Computed values

HgGeS, (11$\bar{2}$0) thin film, roughly 9 Å in thickness, outermost Ge sites occupied by Pb; r²SCAN; electron affinity 3.43 eV
InGa3AlP5 (space group Cm), (010) surface, 5.9 Å film; HSE; electron affinity 4.70 eV
BeAg₂SnS₄(100) slab (space group I-4), thickness t = 14.1 Å; HSE; electron affinity 3.56 eV
Hf2ZrSnS8 (space group Pm), sheet, 2 layers; HSE06+D3(BJ); electron affinity 5.48 eV
HfS2Br2, Te substituting for S (site 2 of 2) in a sheet, 1 in 12; LAK; electron affinity 4.16 eV
Ga3AlN4 (space group Cm), (010) surface, 6.3 Å film; GGA-PBEsol; electron affinity 3.88 eV
K$_2$CdGeSe$_4$, (100) thin film, thickness t ≈ 8 Å (ordered-cell indices); PBEsol+D3(BJ); electron affinity 3.78 eV
Cs2UBr6 (space group Fm-3m), (111) surface, 12.7 Å film; GGA-PBEsol; electron affinity 3.97 eV
HgZn3Se4 (space group P3m1), (11-20) surface, 6.1 Å film; HISS; electron affinity 3.62 eV
RbLiSnCl$_6$ (rubidium lithium tin chloride) (space group P312, no. 149), (11$\bar{2}$0) surface plane, film thickness 9.7 Å; r2SCAN+D3(BJ); electron affinity 5.08 eV
NaSe (sodium selenide) (space group P6$_3$/mmc, no. 194), (11$\bar{2}$0) surface plane, film thickness 11.6 Å; DFT-LDA; electron affinity 3.85 eV
Ba$_2$AuSb (barium gold antimonide), (110) thin film, thickness t ≈ 12 Å (ordered-cell indices); PBEsol+D3; electron affinity 2.65 eV
NaPSe$_3$ (010) (space group C2/m, no. 12), film thickness 7.7 Å; r²SCAN; electron affinity 3.29 eV
ordered Mg$_{0.4}$Cd$_{0.6}$S$_{0.8}$Se$_{0.2}$ (11$\bar{2}$0) (space group R3m, no. 160), film thickness 8.2 Å; r²SCAN; electron affinity 3.78 eV
Ti$_3$Pt$_3$Ge$_2$Si (100) (space group Imm2, no. 44), film thickness 4.2 Å; WC; electron affinity 3.96 eV
Cs₂HgSnTe₄(100) slab (space group I-42m), thickness t = 13.5 Å; r²SCAN; electron affinity 3.96 eV
Sn$_3$S$_4$Se$_2$, atomically thin sheet; PBEsol+D3; electron affinity 5.25 eV
GaAlPAs (space group P3m1), (11-20) surface, 5.9 Å film; HSE; electron affinity 4.37 eV
RbBeI$_3$ (rubidium beryllium iodide) (space group C2/m, no. 12), (001) surface plane, film thickness 18.0 Å; HISS; electron affinity 1.41 eV
AgCd2GaSe4 (space group Cm), (010) surface, 10.4 Å film; GGA-PBEsol; electron affinity 4.44 eV
SnS (tin sulfide) (space group P4/nmm, no. 129), (001) surface plane, film thickness 11.8 Å; GGA-PBEsol; electron affinity 3.45 eV [expt.: SnS (Pnma): electron affinity = 3.65 eV (single crystal, 300 K, XPS and IPES)]
Nb$_2$Mo$_2$O$_{11}$ (niobium molybdenum oxide) (space group R$\bar{3}$m, no. 166), atomically thin sheet, 1-layer; HSE06+D3; electron affinity 6.11 eV
Zr2TiS3Se3, Ta substituting for Zr (next to 3 S and 3 Se) in a sheet, 1 in 6; HISS (remark: doubtful: the run may have ended in a false, metastable or unconverged electronic or spin state); electron affinity 5.21 eV
SiBiTe3, neutral Te vacancy in a sheet, 30-atom cell; HISS; electron affinity 4.16 eV
In$_2$HfSiO$_7$ (010) (space group Cm, no. 8), film thickness 8.8 Å; GGA-PBEsol; electron affinity 4.27 eV
Cs$_2$N$_3$Br (100) (space group P4/mbm, no. 127), film thickness 9.4 Å; GGA-PBEsol; electron affinity 1.12 eV
YSc$_2$N$_3$ (yttrium scandium nitride) (space group P4/nmm, no. 129), (100) surface plane, film thickness 9.8 Å; GGA-PBEsol; electron affinity 2.67 eV
HfNH (110) (space group F$\bar{4}$3m, no. 216), film thickness 10.4 Å; sX-LDA; electron affinity 2.80 eV
Cs$_2$GeBr$_6$ (110) (space group Fm$\bar{3}$m, no. 225), film thickness 15.1 Å; HSE03; electron affinity 5.00 eV
RbLiZnO2 (space group C2/m), (110) surface, 12.7 Å film; r²SCAN; electron affinity 1.33 eV
Rb$_2$AgAuH$_6$ (rubidium silver gold hydride) (space group I4/mmm, no. 139), (100) surface plane, film thickness 5.8 Å; GGA-PBEsol; electron affinity 1.89 eV
ZrSn$_2$S$_2$Se$_4$ (space group C2/m, no. 12), atomically thin sheet, 1-layer; HISS; electron affinity 5.43 eV